First-principles data

When VPbO4 in I4_1/amd is calculated with DFT (r2SCAN), the density is 6.38 g/cm³, the energy above competing phases is 143 meV/atom, the cohesive energy is 5.01 eV/atom and the states at Fermi level is 0.37 per eV per atom.

When thallium antimonide in Pm-3m is calculated with r2SCAN+rVV10, the density is 9.57 g/cm³, the energy above competing phases is 215 meV/atom, the cohesive energy is 2.38 eV/atom and the states at Fermi level is 0.54 per eV per atom.